Computed values

## InGaZnO4 with an amorphous structure, O atom (neighbours Ga at 1.95 Å (which has 4 O), Zn at 2.04 Å (4 O), Zn at 2.07 Å (5 O), In at 2.10 Å (5 O)), sample 1, generated by quenching, no defect introduced, smeared by 1 eV, energy axis anchored to the peak position measured for ZnO
LAK with a full core hole on r²SCAN geometries results
remark: such values missed their lab check; a learned potential made the glass
onset of the O K-edge absorption (where the cross-section reaches 0.25 Mb): 531.94 eV
centroid of the O K-edge absorption (over 528 to 548 eV): 538.51 eV
peak energy of the O K-edge absorption (1st of 3 peaks): 535.0 eV
peak energy of the O K-edge absorption (2nd of 3 peaks): 538.7 eV
peak energy of the O K-edge absorption (3rd of 3 peaks): 540.0 eV

## scission of surface-bound CH3C(C)C(CC)CHCHCC into surface-bound CH3C(C)C(C)CHCHCC and a carbon adatom on Ru(0001)
harmonic transition-state theory on r²SCAN+rVV10//rev-vdW-DF2 results
remark: the same calculation in rev-vdW-DF2 missed its lab check on barriers
log10 of the forward rate constant in s⁻¹ (200 °C): 0.7
log10 of the forward rate constant in s⁻¹ (300 °C): 2.9
log10 of the forward rate constant in s⁻¹ (400 °C): 4.5
log10 of the backward rate constant in s⁻¹ (300 °C, per site at unit coverages): -2.3

## quartz (SiO2) (space group #154), substitutional P impurity at the Si site neighboring a substitutional B impurity at the Si site (PSi–BSi), charge 0, C1 symmetry, atom: the defect's P, with 4 O as neighbours
r2SCAN results
single-atom (Einstein) wavenumber (stiffest axis, with all other atoms held): 889 cm-1
single-atom (Einstein) wavenumber (middle axis, with all other atoms held): 681 cm-1
single-atom (Einstein) wavenumber (softest axis, with all other atoms held): 675 cm-1

## Si(100)-(2×1), with one F on each dimer atom, etch step (*Si)SnF3 + HF(g) → *SiH + SnF4(g) (HF breaking the last Sn-Si back bond; once the site has reacted with 2 F2; Sn in place of the reacting Si atom), 1.18 nm² cell
r²SCAN+rVV10 results
Sn-F distance at the transition state (a bond that the reaction forms): 2.17 Å
Si-H distance at the transition state (a bond that the reaction forms): 1.77 Å
F-H distance at the transition state (a bond that the reaction breaks): 1.28 Å
Sn-Si distance at the transition state (a bond that the reaction breaks): 2.84 Å
lower bound on the transition state's imaginary frequency: 1052 cm-1

## monoclinic HfO2, Mo at an interstitial site (Mo_i), M_tot = 1 μ_B at q = +3, M_tot = 2 μ_B at q = +2, metastable state at q = +2
HISS results
remark: a lower electronic state was found; the host also self-traps holes; from an extrapolated curve; such barriers missed their lab check, and real ones can be far lower
classical capture barrier from the configuration-coordinate curves (hole capture at charge +2): 2.24 eV